Relaxed structures from a DFT study of interstitial O near the interface of amorphous HfO2 on amorphous In2O3

They can include metastable forms and reference structures, such as a clean host or a free molecule. Learned potentials proposed many of the starting structures, and made any amorphous part.

A periodic cell (Hf40In52O159, charge -2), relaxed in r2SCAN:
251
Lattice="11 0 0 0 11 0 0 0 26.2338" pbc="T T T"
Hf 7.782 8.163 0.206
O 9.664 7.202 0.269
O 10.928 4.577 0.395
In 1.804 5.603 0.42
Hf 5.609 5.569 0.358
O 3.881 6.453 0.446
O 0.934 0.922 0.552
In 9.764 0.27 0.673
O 4.36 9.937 0.67
O 7.696 0.998 0.815
O 2.661 3.695 0.979
O 1.853 9.503 1.229
In 5.694 0.297 1.417
In 0.697 2.937 1.433
In 3.554 8.234 1.434
O 6.641 7.124 1.589
O 3.679 1.345 1.652
O 8.788 9.401 1.668
In 10.903 8.407 1.755
O 9.854 2.046 1.946
In 7.858 2.875 2.024
O 1.665 7.1 2.034
O 5.524 4.651 2.137
In 2.035 0.223 2.407
O 6.031 2.027 2.65
In 4.159 3.092 2.717
O 0.923 4.727 2.943
O 8.169 4.693 3.167
O 0.069 10.335 3.168
O 1.307 1.977 3.329
In 7.6 9.275 3.317
In 6.378 6.064 3.437
O 4.241 7.482 3.374
O 5.72 10.225 3.374
In 10.093 5.407 3.569
O 10.169 7.527 3.696
In 2.347 6.373 3.837
In 10.234 1.402 3.953
O 8.197 1.975 4.083
O 3.445 4.498 4.204
O 7.223 7.644 4.446
O 2.693 10.563 4.473
In 6.331 0.97 4.591
O 4.329 2.02 4.694
In 1.502 3.588 4.685
In 4.28 9.074 4.796
O 10.357 3.432 4.867
In 0.786 9.601 5.016
O 7.968 10.442 4.998
In 8.183 3.704 5.316
O 2.238 8.052 5.258
O 6.325 5.103 5.398
O 1.268 5.594 5.593
O 9.198 5.565 5.641
In 8.98 7.598 5.618
O 10.745 0.515 5.769
In 4.761 3.741 5.84
In 3.195 0.879 6.141
O 6.681 2.483 6.224
O 5.113 10.747 6.218
O 1.849 2.579 6.473
O 10.399 8.913 6.5
O 4.625 7.96 6.608
In 9.035 10.589 6.714
In 10.712 4.913 6.952
In 2.597 6.754 6.982
In 6.002 6.377 7.157
O 7.586 7.918 7.174
O 4.147 5.239 7.257
O 4.212 2.363 7.506
In 0.333 1.628 7.576
O 9.708 3.113 7.565
O 1.909 10.918 7.65
In 6.019 1.409 7.878
In 5.733 9.373 7.862
O 1.513 5.01 8.142
O 7.423 10.805 8.108
O 10.04 6.41 8.285
O 10.15 0.12 8.459
In 2.948 3.639 8.55
O 7.267 5.174 8.609
O 1.681 7.706 8.571
In 0.413 9.325 8.588
O 4.724 10.979 9.045
In 8.265 7.19 9.067
O 5.93 7.683 9.095
O 1.506 2.187 9.405
In 8.731 3.552 9.391
In 2.685 0.379 9.635
O 6.631 2.392 9.63
In 0.651 6.092 9.672
O 9.587 8.854 9.686
In 8.632 10.82 10.015
O 4.036 4.215 10.184
In 6.028 4.477 10.178
O 10.415 4.457 10.19
O 1.378 9.993 10.455
O 9.342 1.829 10.662
In 5.588 0.836 10.889
O 6.681 10.012 10.869
In 0.362 2.877 11.129
O 7.923 7.318 11.168
O 3.573 7.438 11.246
In 5.674 8.021 11.155
O 7.808 4.262 11.332
O 3.61 1.16 11.379
O 0.486 7.141 11.438
O 1.709 4.673 11.613
O 5.735 5.917 11.715
In 9.705 8.263 11.795
In 2.004 8.603 11.872
In 3.666 5.426 11.973
O 9.05 10.282 12.056
O 6.75 1.19 12.523
In 8.294 2.594 12.46
In 7.654 5.888 12.735
O 0.953 1.566 12.763
O 10.233 3.664 12.934
In 0.211 5.496 12.915
In 3.022 2.283 13.075
O 4.493 3.701 13.119
O 5.845 8.655 13.19
In 7.204 10.246 13.221
O 0.215 9.028 13.278
O 9.5 6.789 13.388
In 10.485 10.97 13.359
O 3.139 9.092 13.547
O 9.269 1.548 14.037
O 3.975 6.088 14.15
O 7.224 3.482 14.199
O 1.635 3.873 14.255
O 3.653 1.032 14.618
Hf 0.128 2.635 14.636
O 6.712 6.02 14.579
O 0.781 6.404 14.725
Hf 4.53 8.095 14.718
O 8.764 9.304 14.658
Hf 5.417 4.31 14.816
In 2.259 10.443 14.835
Hf 10.451 8.015 15.125
O 6.899 0.34 15.153
O 0.504 0.532 15.155
Hf 2.44 5.49 15.515
Hf 7.945 2.195 15.637
O 9.691 3.618 15.682
O 1.217 8.818 15.689
O 6.185 8.424 15.835
O 3.619 3.856 15.937
O 3.882 9.75 16.066
Hf 4.935 0.62 16.203
O 5.909 2.594 16.265
O 9.229 6.523 16.252
O 3.349 7.176 16.321
Hf 7.152 6.831 16.457
Hf 8.091 10.062 16.484
O 9.148 0.818 16.599
O 0.907 2.428 16.625
O 5.706 5.352 16.713
O 10.058 9.347 16.873
Hf 9.389 4.737 17.305
Hf 0.099 0.752 17.428
O 1.748 5.037 17.353
Hf 2.267 8.508 17.376
O 8.041 3.216 17.494
O 6.254 10.722 17.493
O 3.682 1.157 17.643
Hf 2.587 3.11 17.661
O 7.851 8.364 17.735
O 1.544 10.414 17.84
Hf 6.248 3.982 18.016
O 0.658 7.458 18.073
O 7.653 5.607 18.243
O 4.415 3.42 18.565
O 10.62 4.437 18.776
Hf 9.927 8.592 18.792
O 8.499 10.364 18.799
O 10.081 1.563 19.043
O 1.51 1.653 18.968
Hf 6.58 9.658 19.126
O 3.168 9.05 19.162
Hf 1.226 5.805 19.345
O 5.85 7.815 19.315
Hf 2.944 0.134 19.4
O 3.144 6.307 19.505
O 2.154 3.881 19.627
O 9.038 7.188 19.876
O 4.966 10.634 19.99
Hf 0.253 2.908 20.149
O 6.136 4.438 20.088
Hf 7.132 6.38 20.239
O 10.558 9.895 20.168
Hf 8.939 0.586 20.427
Hf 4.127 3.617 20.548
Hf 4.038 7.683 20.475
O 7.216 1.777 20.62
O 0.505 7.378 20.574
O 3.697 1.665 20.803
O 7.235 10.215 21.023
O 0.308 4.866 21.164
O 8.457 5.076 21.221
O 1.959 10.732 21.219
O 9.598 2.454 21.368
O 5.456 6.652 21.463
Hf 5.658 0.713 21.637
Hf 0.846 9.064 21.667
Hf 9.909 6.485 21.799
Hf 7.464 3.473 21.858
O 1.122 2.429 21.974
O 3.224 4.704 21.96
O 7.782 7.526 21.968
O 2.772 8.057 21.981
O 5.398 2.826 22.182
O 9.378 0.067 22.346
O 10.016 8.462 22.51
Hf 2.525 1.042 22.85
Hf 8.026 9.542 22.872
O 4.292 10.97 22.861
Hf 1.353 4.393 22.993
O 6.458 4.827 23.138
O 0.704 6.427 23.138
Hf 10.231 1.732 23.304
Hf 6.44 6.875 23.384
O 6.866 0.364 23.457
O 6.063 8.881 23.489
O 8.24 2.836 23.573
Hf 4.47 4.403 23.626
O 1.105 9.007 23.742
O 0.82 0.563 23.829
O 3.01 2.828 23.795
O 9.294 6.16 23.833
O 4.52 6.453 23.901
Hf 2.591 7.298 23.945
O 10.826 3.578 24.012
O 2.494 5.204 24.495
Hf 10.472 7.811 24.618
O 8.573 8.705 24.592
Hf 5.004 10.193 24.799
O 3.075 0.465 24.915
O 3.383 8.902 24.872
O 9.321 1.058 25.004
Hf 7.4 1.717 25.099
In 9.377 4.637 25.249
O 6.891 6.582 25.365
Hf 1.632 10.155 25.447
O 4.976 3.956 25.525
O 5.454 1.199 25.581
O 1.274 7.347 25.584
In 3.561 2.26 25.894
O 10.698 9.579 25.983
O 6.639 9.725 26.016
O 7.801 3.611 26.186

A periodic cell (Hf40In52O159, charge -1, net moment 1 μB), relaxed in r2SCAN:
251
Lattice="11 0 0 0 11 0 0 0 26.2338" pbc="T T T"
Hf 7.82 8.072 0.227
Hf 5.594 5.55 0.342
O 9.645 7.131 0.26
O 10.937 4.569 0.409
In 1.792 5.621 0.471
O 3.861 6.432 0.456
O 0.936 0.918 0.556
O 4.817 9.732 0.601
In 9.772 0.243 0.692
O 7.696 0.973 0.84
O 2.674 3.683 0.993
O 2.265 9.668 1.122
In 0.702 2.919 1.412
In 5.688 0.404 1.454
In 3.664 8.204 1.467
O 3.709 1.318 1.636
O 6.612 7.124 1.589
O 8.731 9.358 1.684
In 10.839 8.376 1.826
O 9.857 2.025 1.952
In 7.878 2.891 2.046
O 1.664 7.234 2.042
O 5.515 4.662 2.123
In 2.039 0.234 2.441
O 6.039 2.089 2.687
In 4.142 3.112 2.718
O 0.973 4.795 2.92
O 8.182 4.712 3.139
O 0.147 10.231 3.095
O 1.31 1.999 3.319
In 7.516 9.273 3.319
In 6.412 6.024 3.444
O 4.246 7.495 3.402
O 5.668 10.267 3.368
In 10.104 5.369 3.593
O 10.146 7.485 3.712
In 2.325 6.412 3.843
In 10.23 1.45 3.961
O 8.197 2.007 4.119
O 3.454 4.528 4.206
O 7.199 7.635 4.449
O 2.675 10.578 4.49
In 6.32 0.987 4.615
O 4.306 2.033 4.689
In 1.521 3.62 4.684
O 10.378 3.459 4.802
In 4.257 9.087 4.832
In 0.784 9.603 5.029
O 7.941 10.454 4.975
O 2.237 8.063 5.278
In 8.214 3.679 5.426
O 6.349 5.082 5.41
O 1.258 5.606 5.601
In 8.964 7.582 5.612
O 10.725 0.495 5.724
O 9.203 5.552 5.671
In 4.761 3.746 5.844
In 3.177 0.89 6.148
O 6.658 2.467 6.247
O 5.092 10.743 6.219
O 1.815 2.58 6.461
O 10.38 8.908 6.485
O 4.62 7.956 6.625
In 9.005 10.569 6.7
In 10.721 4.951 7.004
In 2.607 6.757 7.003
In 6.007 6.373 7.158
O 7.586 7.915 7.174
O 4.156 5.235 7.262
O 4.186 2.358 7.501
O 9.643 3.124 7.471
In 0.31 1.621 7.558
O 1.879 10.914 7.634
In 5.987 1.395 7.891
In 5.719 9.364 7.882
O 1.535 5.026 8.145
O 7.4 10.796 8.1
O 10.069 6.459 8.315
O 10.125 0.122 8.428
In 2.942 3.632 8.565
O 7.27 5.167 8.6
O 1.689 7.713 8.588
In 0.386 9.304 8.589
O 4.7 10.969 9.045
In 8.265 7.188 9.074
O 5.934 7.668 9.102
O 1.488 2.18 9.387
In 8.698 3.518 9.356
In 2.658 0.368 9.626
O 6.615 2.391 9.627
In 0.682 6.077 9.711
O 9.564 8.871 9.689
In 8.612 10.819 10.009
O 10.424 4.399 10.064
O 4.033 4.206 10.194
In 6.024 4.487 10.177
O 1.348 9.994 10.454
O 9.319 1.819 10.643
In 5.568 0.828 10.893
O 6.665 10.011 10.861
In 0.343 2.881 11.111
O 7.916 7.316 11.173
O 3.563 7.439 11.246
In 5.668 8.016 11.161
O 7.815 4.268 11.314
O 3.589 1.153 11.367
O 0.463 7.157 11.449
O 1.674 4.723 11.558
O 5.728 5.913 11.723
In 9.688 8.273 11.804
In 1.994 8.608 11.869
In 3.653 5.427 11.971
O 9.035 10.29 12.059
In 8.278 2.596 12.444
O 6.734 1.193 12.521
In 7.656 5.88 12.735
O 0.946 1.583 12.751
O 10.225 3.678 12.9
In 0.211 5.509 12.936
In 3.02 2.268 13.068
O 4.469 3.705 13.115
O 5.834 8.663 13.192
In 7.194 10.25 13.223
O 0.206 9.041 13.286
In 10.482 10.985 13.345
O 9.494 6.794 13.397
O 3.128 9.09 13.548
O 9.266 1.565 14.024
O 7.212 3.492 14.184
O 1.617 3.904 14.229
O 3.969 6.091 14.152
O 3.647 1.028 14.615
Hf 0.121 2.65 14.621
O 6.707 6.026 14.575
O 0.777 6.42 14.738
Hf 4.523 8.1 14.718
O 8.748 9.304 14.662
Hf 5.405 4.319 14.808
In 2.249 10.442 14.833
O 0.5 0.545 15.145
Hf 10.444 8.028 15.125
O 6.894 0.35 15.151
Hf 2.434 5.501 15.518
Hf 7.939 2.205 15.623
O 9.686 3.637 15.664
O 1.21 8.826 15.7
O 6.176 8.428 15.84
O 3.603 3.858 15.93
O 3.873 9.755 16.07
Hf 4.929 0.622 16.2
O 5.902 2.603 16.258
O 9.227 6.533 16.259
O 3.344 7.182 16.326
Hf 7.148 6.835 16.448
Hf 8.084 10.072 16.48
O 9.143 0.829 16.589
O 0.899 2.441 16.613
O 5.699 5.357 16.706
O 10.052 9.36 16.872
Hf 9.391 4.743 17.298
Hf 0.093 0.761 17.414
O 1.744 5.046 17.359
Hf 2.265 8.516 17.379
O 8.041 3.225 17.48
O 6.251 10.724 17.487
O 3.675 1.163 17.64
Hf 2.579 3.115 17.654
O 7.845 8.368 17.742
O 1.535 10.419 17.849
Hf 6.243 3.982 18.003
O 0.656 7.469 18.09
O 7.647 5.61 18.238
O 4.407 3.431 18.558
O 10.615 4.439 18.781
Hf 9.915 8.596 18.783
O 8.496 10.371 18.796
O 10.079 1.559 19.042
O 1.503 1.661 18.96
Hf 6.58 9.661 19.12
O 3.165 9.046 19.178
Hf 1.223 5.808 19.348
O 5.849 7.821 19.34
Hf 2.937 0.14 19.389
O 3.148 6.293 19.527
O 2.147 3.882 19.631
O 9.052 7.172 19.873
O 4.968 10.658 19.965
Hf 0.248 2.91 20.144
O 6.142 4.431 20.082
Hf 7.138 6.371 20.222
O 10.538 9.882 20.186
Hf 8.948 0.576 20.427
Hf 4.118 3.63 20.537
Hf 4.037 7.676 20.488
O 7.22 1.773 20.616
O 0.516 7.372 20.599
O 3.684 1.676 20.795
O 7.235 10.216 21.026
O 0.303 4.866 21.175
O 8.453 5.073 21.231
O 1.944 10.735 21.217
O 9.598 2.447 21.37
O 5.461 6.624 21.468
Hf 5.658 0.724 21.601
Hf 0.846 9.061 21.675
Hf 9.911 6.48 21.795
Hf 7.465 3.464 21.852
O 1.111 2.429 21.983
O 3.215 4.699 21.97
O 7.797 7.519 21.969
O 2.777 8.055 22.005
O 5.393 2.824 22.169
O 9.371 0.065 22.359
O 10.015 8.456 22.529
Hf 2.516 1.048 22.831
O 4.276 10.958 22.809
Hf 8.044 9.518 22.863
Hf 1.347 4.396 23.005
O 6.464 4.8 23.155
O 0.694 6.425 23.164
Hf 10.23 1.73 23.306
Hf 6.447 6.841 23.365
O 6.081 8.855 23.446
O 6.827 0.337 23.475
O 8.239 2.797 23.565
Hf 4.465 4.39 23.62
O 0.833 0.568 23.844
O 3.01 2.818 23.8
O 9.282 6.173 23.846
O 1.094 9.004 23.763
O 4.533 6.439 23.925
O 10.813 3.578 24.022
Hf 2.606 7.296 23.967
O 2.497 5.197 24.505
Hf 10.487 7.79 24.621
O 8.622 8.785 24.651
Hf 5.032 10.224 24.672
O 3.124 0.454 24.92
O 3.415 8.922 24.858
O 9.328 1.025 25.02
Hf 7.419 1.71 25.108
In 9.384 4.648 25.264
O 6.902 6.557 25.362
Hf 1.656 10.164 25.441
O 4.978 3.934 25.522
O 5.477 1.183 25.594
O 1.283 7.338 25.593
In 3.565 2.262 25.885
O 6.673 9.68 25.9
O 7.823 3.587 26.188
O 10.783 9.517 26.155

A periodic cell (Hf40In52O159, charge -1, net moment 1 μB), relaxed in r2SCAN:
251
Lattice="11 0 0 0 11 0 0 0 26.2338" pbc="T T T"
O 6.023 9.495 0.082
O 9.533 7.107 0.206
Hf 7.649 8.137 0.223
Hf 5.732 5.401 0.375
In 1.806 5.546 0.43
O 3.966 6.304 0.449
O 0.913 0.884 0.484
O 10.919 4.534 0.451
In 9.726 0.242 0.623
O 7.655 0.923 0.731
O 2.647 3.637 0.961
O 2.101 9.562 1.056
In 3.604 8.094 1.333
In 5.657 0.16 1.438
In 0.699 2.843 1.413
O 3.703 1.271 1.526
O 6.716 6.947 1.596
O 8.71 9.377 1.586
In 10.903 8.355 1.757
O 9.832 1.96 1.932
O 1.704 7.13 2.011
In 7.826 2.811 2.055
O 5.587 4.48 2.142
O 4.12 9.799 2.378
In 2.17 0.1 2.488
O 6.036 1.855 2.646
In 4.183 2.965 2.719
O 0.949 4.72 2.931
O 0.199 10.164 3.099
O 8.163 4.617 3.182
O 1.338 1.888 3.276
O 4.344 7.176 3.412
In 7.853 9.092 3.401
In 10.08 5.355 3.529
In 6.296 6.005 3.482
O 5.964 10.082 3.483
O 10.039 7.497 3.599
In 2.383 6.261 3.8
In 10.236 1.344 3.945
O 8.203 1.927 4.076
O 3.451 4.373 4.177
O 7.274 7.523 4.513
In 6.389 0.898 4.634
In 4.271 8.963 4.633
O 2.695 10.537 4.621
O 4.369 1.944 4.692
In 1.506 3.512 4.664
O 10.38 3.349 4.793
In 0.823 9.558 5.045
O 8.123 10.413 4.963
O 2.251 7.97 5.151
In 8.213 3.653 5.325
O 6.345 5.048 5.427
O 1.292 5.528 5.582
O 9.275 5.482 5.614
O 10.78 0.45 5.74
In 9.016 7.486 5.735
In 4.778 3.692 5.834
In 3.251 0.839 6.203
O 6.72 2.448 6.228
O 5.224 10.808 6.279
O 1.868 2.544 6.47
O 4.633 7.979 6.539
O 10.435 8.854 6.499
In 9.068 10.524 6.743
In 2.605 6.736 6.94
In 10.76 4.862 6.969
In 5.986 6.373 7.141
O 4.147 5.229 7.225
O 7.588 7.91 7.207
O 4.237 2.364 7.513
O 9.713 3.073 7.519
In 0.357 1.591 7.563
O 1.923 10.895 7.686
In 5.728 9.356 7.846
In 6.04 1.37 7.867
O 1.534 5.008 8.148
O 7.458 10.771 8.128
O 10.042 6.42 8.222
O 10.179 0.096 8.458
In 2.96 3.63 8.546
O 1.7 7.692 8.54
O 7.272 5.17 8.596
In 0.441 9.31 8.614
In 8.268 7.158 9.081
O 5.887 7.666 9.082
O 4.722 10.966 9.055
In 8.713 3.515 9.35
O 1.512 2.183 9.399
O 6.646 2.387 9.61
In 2.685 0.373 9.66
In 0.647 6.1 9.656
O 9.596 8.836 9.685
In 8.639 10.805 10.01
O 10.402 4.448 10.107
O 4.041 4.204 10.183
In 6.031 4.479 10.166
O 1.372 9.989 10.48
O 9.345 1.82 10.647
In 5.593 0.83 10.874
O 6.679 10 10.882
In 0.352 2.9 11.098
In 5.663 8.018 11.148
O 7.91 7.315 11.165
O 7.812 4.267 11.309
O 3.561 7.439 11.256
O 3.618 1.157 11.384
O 0.471 7.145 11.427
O 1.688 4.691 11.581
O 5.728 5.913 11.714
In 9.691 8.264 11.797
In 1.991 8.595 11.889
In 3.654 5.427 11.954
O 9.044 10.284 12.055
In 8.285 2.6 12.433
O 6.743 1.2 12.511
O 0.947 1.594 12.747
In 7.65 5.876 12.73
O 10.22 3.681 12.899
In 0.21 5.509 12.916
In 3.014 2.286 13.056
O 4.462 3.719 13.118
O 5.823 8.662 13.19
In 7.188 10.251 13.207
In 10.493 0.003 13.318
O 0.198 9.045 13.284
O 9.49 6.795 13.386
O 3.118 9.102 13.561
O 9.258 1.567 14.019
O 7.202 3.515 14.172
O 1.602 3.92 14.242
O 3.967 6.105 14.155
O 3.632 1.046 14.609
Hf 0.109 2.663 14.613
O 6.703 6.048 14.573
O 0.772 6.446 14.714
Hf 4.516 8.111 14.713
O 8.729 9.3 14.665
Hf 5.393 4.344 14.801
In 2.237 10.46 14.835
O 6.878 0.366 15.137
O 0.485 0.556 15.141
Hf 10.433 8.042 15.117
Hf 2.419 5.525 15.509
Hf 7.92 2.222 15.606
O 9.669 3.651 15.651
O 1.192 8.845 15.707
O 6.16 8.453 15.846
O 3.588 3.884 15.932
O 3.852 9.776 16.082
Hf 4.911 0.648 16.189
O 5.883 2.625 16.246
O 9.22 6.556 16.251
O 3.329 7.201 16.327
Hf 7.138 6.861 16.439
Hf 8.066 10.091 16.47
O 9.118 0.852 16.587
O 0.873 2.459 16.61
O 5.684 5.386 16.702
O 10.039 9.405 16.882
Hf 9.374 4.762 17.277
O 1.713 5.077 17.35
Hf 0.065 0.776 17.402
Hf 2.259 8.54 17.377
O 8.017 3.253 17.464
O 6.238 10.752 17.471
O 3.643 1.194 17.62
Hf 2.552 3.146 17.639
O 7.833 8.394 17.744
O 1.509 10.438 17.857
Hf 6.221 4.008 17.993
O 0.639 7.505 18.099
O 7.634 5.639 18.23
O 4.382 3.456 18.549
O 10.587 4.472 18.772
Hf 9.9 8.64 18.79
O 8.467 10.4 18.807
O 10.054 1.583 19.035
O 1.474 1.69 18.952
Hf 6.552 9.701 19.111
O 3.151 9.076 19.186
Hf 1.187 5.847 19.344
O 5.815 7.867 19.335
Hf 2.905 0.176 19.365
O 3.117 6.316 19.536
O 2.111 3.916 19.617
O 9.04 7.211 19.877
O 4.946 10.743 19.908
Hf 0.215 2.947 20.122
O 6.117 4.475 20.066
Hf 7.123 6.418 20.194
O 10.494 9.919 20.217
Hf 8.914 0.618 20.423
Hf 4.08 3.677 20.521
Hf 4.005 7.7 20.494
O 7.183 1.815 20.587
O 0.495 7.43 20.612
O 3.633 1.719 20.788
O 7.173 10.264 21.036
O 0.262 4.92 21.161
O 8.415 5.137 21.243
O 1.903 10.768 21.196
O 9.552 2.508 21.345
O 5.452 6.658 21.446
Hf 5.611 0.779 21.552
Hf 0.825 9.102 21.694
Hf 7.423 3.511 21.822
Hf 9.878 6.534 21.808
O 1.062 2.488 21.975
O 3.168 4.73 21.954
O 7.772 7.592 21.962
O 2.77 8.101 22.032
O 5.353 2.859 22.14
O 9.308 0.133 22.364
O 9.992 8.528 22.587
O 4.23 10.943 22.726
Hf 2.465 1.091 22.788
Hf 8.021 9.565 22.862
Hf 1.292 4.453 22.991
O 6.416 4.83 23.141
O 0.66 6.476 23.16
Hf 10.174 1.823 23.292
Hf 6.422 6.857 23.345
O 6.763 0.349 23.511
O 8.164 2.818 23.525
O 6.066 8.881 23.492
Hf 4.417 4.437 23.604
O 0.779 0.624 23.801
O 2.973 2.844 23.784
O 9.221 6.244 23.836
O 1.13 9.038 23.79
O 4.486 6.49 23.858
O 10.739 3.678 24.01
Hf 2.583 7.348 24.003
O 2.478 5.232 24.49
Hf 5.003 10.279 24.563
Hf 10.424 7.847 24.652
O 8.501 8.901 24.712
O 3.112 0.45 24.834
O 9.282 1.138 25.003
Hf 7.348 1.79 25.105
O 3.458 8.917 25.055
O 6.85 6.575 25.337
In 9.358 4.803 25.361
Hf 1.595 10.253 25.434
O 5.003 3.869 25.46
O 5.439 1.099 25.599
O 1.217 7.29 25.603
In 3.557 2.258 25.846
O 10.723 9.507 26.084
O 7.729 3.698 26.222

A periodic cell (Hf40In52O159), relaxed in r2SCAN:
251
Lattice="11 0 0 0 11 0 0 0 26.2338" pbc="T T T"
O 6.285 9.607 0.009
Hf 7.722 8.178 0.212
Hf 5.859 5.268 0.307
O 9.6 7.154 0.286
O 10.997 4.599 0.423
O 4.066 6.178 0.411
In 1.922 5.622 0.467
O 0.964 0.909 0.55
In 9.793 0.231 0.69
O 7.714 0.975 0.785
O 4.049 9.715 0.883
O 2.694 3.653 1
O 2.589 9.804 0.99
In 5.68 0.259 1.41
In 0.714 2.921 1.405
O 3.733 1.298 1.636
O 6.466 7.182 1.621
In 4.241 7.799 1.617
O 8.736 9.363 1.663
In 10.892 8.26 1.808
O 9.855 2.016 1.956
O 1.947 7.292 2.003
In 7.858 2.879 2.081
O 5.654 4.535 2.153
In 2.071 0.24 2.464
O 6.068 1.935 2.668
In 4.199 3.051 2.728
O 1.017 4.833 2.926
O 8.243 4.787 2.968
O 0.284 10.105 2.988
O 1.304 1.997 3.307
In 7.572 9.253 3.337
O 5.672 10.145 3.323
In 6.469 5.978 3.491
In 10.118 5.333 3.595
O 4.423 7.284 3.63
O 10.324 7.452 3.738
In 2.34 6.39 3.855
In 10.224 1.51 3.979
O 8.197 2.1 4.152
O 3.499 4.474 4.193
O 7.385 7.576 4.418
O 2.697 10.557 4.483
In 6.328 0.957 4.608
O 4.34 1.993 4.693
In 1.57 3.61 4.677
O 10.432 3.466 4.815
In 4.272 9.053 4.873
O 7.963 10.509 4.934
In 0.8 9.543 4.968
O 2.285 8.045 5.27
O 6.42 5.027 5.44
In 8.263 3.627 5.602
O 1.325 5.582 5.628
O 10.733 0.454 5.668
O 9.251 5.505 5.675
In 9.052 7.524 5.675
In 4.793 3.713 5.852
In 3.192 0.855 6.15
O 5.107 10.692 6.203
O 6.659 2.409 6.278
O 1.822 2.546 6.446
O 10.416 8.906 6.472
O 4.64 7.924 6.67
In 9.011 10.544 6.682
In 10.78 4.921 7.022
In 2.654 6.736 7.02
In 6.035 6.341 7.176
O 7.611 7.892 7.174
O 4.195 5.197 7.266
O 9.622 3.102 7.437
In 0.333 1.577 7.537
O 4.186 2.32 7.502
O 1.887 10.889 7.631
In 5.984 1.355 7.915
In 5.738 9.329 7.913
O 7.412 10.763 8.09
O 1.577 5.011 8.162
O 10.1 6.468 8.282
O 10.129 0.104 8.402
In 2.964 3.6 8.579
O 7.296 5.131 8.596
O 1.713 7.697 8.589
In 0.401 9.281 8.584
O 4.704 10.932 9.044
In 8.29 7.164 9.083
O 5.97 7.624 9.118
O 1.492 2.156 9.375
In 8.694 3.481 9.353
In 2.661 0.346 9.624
O 6.619 2.368 9.637
In 0.703 6.067 9.716
O 9.579 8.857 9.687
O 10.444 4.366 9.983
In 8.621 10.796 10.003
O 4.049 4.19 10.202
In 6.039 4.477 10.185
O 1.348 9.979 10.452
O 9.327 1.796 10.635
O 6.676 9.989 10.845
In 5.572 0.799 10.901
In 0.346 2.881 11.095
O 7.935 7.291 11.179
O 3.575 7.428 11.248
In 5.687 7.992 11.173
O 7.835 4.256 11.303
O 3.594 1.139 11.356
O 1.67 4.723 11.538
O 0.466 7.148 11.451
O 5.741 5.892 11.739
In 9.695 8.265 11.811
In 2 8.597 11.869
In 3.656 5.42 11.969
O 9.036 10.281 12.059
In 8.277 2.581 12.433
O 6.736 1.176 12.524
O 0.952 1.59 12.743
In 7.675 5.854 12.748
O 10.223 3.678 12.873
In 0.223 5.504 12.947
In 3.023 2.256 13.052
O 4.454 3.704 13.118
O 5.833 8.665 13.194
In 7.203 10.241 13.234
O 0.206 9.044 13.287
In 10.491 10.992 13.327
O 9.502 6.79 13.408
O 3.124 9.088 13.549
O 9.266 1.567 14.018
O 7.205 3.504 14.163
O 1.596 3.93 14.225
O 3.974 6.093 14.156
O 3.643 1.028 14.606
Hf 0.114 2.657 14.612
O 6.715 6.033 14.582
O 0.78 6.443 14.737
Hf 4.52 8.105 14.72
O 8.74 9.302 14.674
Hf 5.397 4.332 14.803
In 2.242 10.445 14.826
O 0.495 0.552 15.138
Hf 10.439 8.036 15.126
O 6.888 0.36 15.15
Hf 2.428 5.514 15.518
Hf 7.928 2.219 15.609
O 9.676 3.652 15.644
O 1.198 8.841 15.709
O 6.168 8.44 15.846
O 3.589 3.866 15.928
O 3.861 9.764 16.073
Hf 4.921 0.631 16.192
O 5.893 2.617 16.246
O 9.227 6.552 16.266
O 3.337 7.192 16.327
Hf 7.142 6.849 16.448
Hf 8.075 10.087 16.483
O 9.127 0.849 16.59
O 0.879 2.449 16.609
O 5.687 5.372 16.706
O 10.05 9.405 16.893
Hf 9.384 4.753 17.282
Hf 0.074 0.761 17.405
O 1.722 5.059 17.355
Hf 2.26 8.527 17.378
O 8.029 3.243 17.464
O 6.239 10.73 17.482
O 3.657 1.178 17.626
Hf 2.561 3.127 17.641
O 7.845 8.385 17.749
O 1.524 10.426 17.859
Hf 6.232 3.997 17.996
O 0.643 7.486 18.095
O 7.64 5.624 18.238
O 4.393 3.438 18.55
O 10.594 4.454 18.779
Hf 9.9 8.611 18.787
O 8.47 10.391 18.817
O 10.064 1.565 19.046
O 1.485 1.672 18.955
Hf 6.565 9.682 19.123
O 3.172 9.062 19.176
Hf 1.198 5.821 19.342
O 5.834 7.843 19.343
Hf 2.918 0.158 19.366
O 3.13 6.295 19.52
O 2.124 3.894 19.622
O 9.028 7.198 19.894
O 4.963 10.724 19.929
Hf 0.227 2.926 20.131
O 6.126 4.455 20.076
Hf 7.126 6.392 20.211
O 10.508 9.901 20.2
Hf 8.933 0.596 20.435
Hf 4.096 3.662 20.519
Hf 4.015 7.678 20.478
O 7.211 1.8 20.618
O 0.482 7.396 20.599
O 3.652 1.702 20.805
O 7.195 10.239 21.061
O 0.278 4.886 21.172
O 1.928 10.747 21.204
O 8.424 5.106 21.262
O 9.575 2.477 21.371
O 5.455 6.644 21.463
Hf 5.638 0.759 21.562
Hf 0.816 9.083 21.664
Hf 9.891 6.502 21.809
Hf 7.443 3.488 21.86
O 1.076 2.448 21.984
O 3.184 4.721 21.951
O 7.774 7.55 21.998
O 2.744 8.074 21.983
O 5.37 2.853 22.153
O 9.351 0.094 22.375
O 9.985 8.478 22.562
Hf 2.523 1.082 22.778
O 4.286 10.954 22.769
Hf 8.052 9.529 22.879
Hf 1.318 4.411 23
O 6.441 4.808 23.192
O 0.675 6.439 23.159
Hf 10.215 1.773 23.3
Hf 6.415 6.839 23.367
O 6.816 0.34 23.547
O 8.214 2.805 23.568
Hf 4.419 4.414 23.602
O 6.127 8.863 23.562
O 0.838 0.581 23.818
O 2.975 2.838 23.782
O 1.059 9.005 23.756
O 9.27 6.218 23.883
O 4.493 6.473 23.861
Hf 2.579 7.31 23.943
O 10.778 3.62 24.032
O 2.5 5.205 24.49
Hf 5.01 10.25 24.636
Hf 10.467 7.801 24.66
O 8.633 8.932 24.747
O 3.401 8.966 24.779
O 3.142 0.482 24.863
O 9.345 1.091 25.037
Hf 7.397 1.715 25.1
In 9.407 4.723 25.339
Hf 1.64 10.22 25.326
O 6.924 6.575 25.38
O 5.008 3.819 25.456
O 5.457 1.126 25.634
O 1.271 7.304 25.592
In 3.549 2.247 25.887
O 7.709 3.741 26.223
O 10.905 9.508 26.229
